formula & symmetry & functional & result \\
\hline
TlZnPuTe$_3$ & #63 & r2SCAN+rVV10 & energy above the hull (EAH) 18 meV per atom; cohesive energy 3.40 eV/atom; crystallographic density D$_x$ 7.66 g/cc; DFT+SOC formation energy -0.812 eV/atom \\
TiVAs & Pnma & DFT-r2SCAN & ε$_2$^inter(3 eV) 15; ε$_2$^inter(5 eV) 9.9 \\